{"formula": "Rh5SnZn2", "sg": "I4/mmm, No. 139", "xc": "r²SCAN", "interband imaginary permittivity ε″ at 3 eV": 15, "interband imaginary permittivity ε″ at 5 eV": 6.1}
{"formula": "CaO8P2Si", "sg": "C2/m, No. 12", "xc": "r²SCAN", "E(VB) − E(VB−1) [eV]": 0.31}
{"formula": "Ga8Pd4Y", "sg": "I4/mmm, No. 139", "xc": "r²SCAN", "average partial charge on yttrium by Bader partitioning [e]": 1.68, "average partial charge on palladium by Bader partitioning [e]": -0.73, "average partial charge on gallium by Bader partitioning [e]": 0.16}
{"formula": "ordered Cs0.5K0.5LiTe", "sg": "P4mm, No. 99", "xc": "r²SCAN+rVV10", "DOS effective mass md* of the conduction band [m_0]": 0.29, "Nc at 300 K [cm⁻³]": 4e+18, "spacing of the two lowest CBs [eV]": 0.32, "hole eff. mass [m_0]": 1.1, "hole DOS mass mdh [m_0]": 2.2, "effective valence band density of states (300 K) [cm⁻³]": 8.4e+19}
{"formula": "Rh3ScZn2", "sg": "P-3m1, No. 164", "xc": "r²SCAN", "Sc 3d orbital occupancy per atom": 1.9, "normalized first moment of the occupied Sc 3d projected density of states about EF [eV]": -2.51, "Rh 4d orbital occupancy per atom": 8.6, "normalized first moment of the occupied Rh 4d projected density of states about EF [eV]": -2.15, "Zn 3d orbital occupancy per atom": 10, "normalized first moment of the occupied Zn 3d projected density of states about EF [eV]": -6.78}
{"formula": "CuTi2Zn", "sg": "Fm-3m, No. 225", "xc": "r²SCAN", "plasma energy ħω_p [eV]": 3.90, "rms band velocity at the Fermi level [×10⁵ m/s]": 3.25, "resistivity–mean free path product (ρλ) [×10⁻¹⁶ Ω m²]": 11.7, "degree of spin polarization of the current [%]": -32}
{"formula": "AlTe3Y4", "sg": "Cmmm, No. 65", "xc": "r²SCAN+rVV10", "dip position in the reflection spectrum [nm]": 400, "reflectance at the local minimum of the reflection spectrum [%]": 27}
{"formula": "BFeNi2", "sg": "Pnma, No. 62", "xc": "r²SCAN", "ρλ product along the least favorable axis [×10⁻¹⁶ Ω m²]": 19.7, "degree of spin polarization of the current [%]": 58}
{"formula": "B3Cu2Ir4", "sg": "Amm2, No. 38", "xc": "r²SCAN", "ρλ product along the least favorable axis [×10⁻¹⁶ Ω m²]": 38.5}
{"formula": "B2MoNi", "sg": "Pnma, No. 62", "xc": "r²SCAN", "shortest B–B distance [Å]": 1.77, "distance between the nearest nickel and boron atoms [Å]": 2.02, "distance between the nearest molybdenum and boron atoms [Å]": 2.32}
{"formula": "Sn4Y5", "sg": "Pnma, No. 62", "case": "Mössbauer signal from 119Sn nuclei", "xc": "r²SCAN", "average Mössbauer isomer shift (IS) referenced to CaSnO3 or SnO2 [mm/s]": 1.83}
{"formula": "Rh2ScTi", "sg": "P4/mmm, No. 123", "xc": "r²SCAN", "Sc 3d PDOS at EF (states/eV/Sc atom)": 0.47, "Ti 3d PDOS at EF (states/eV/Ti atom)": 1.09, "Rh 4d PDOS at EF (states/eV/Rh atom)": 0.42}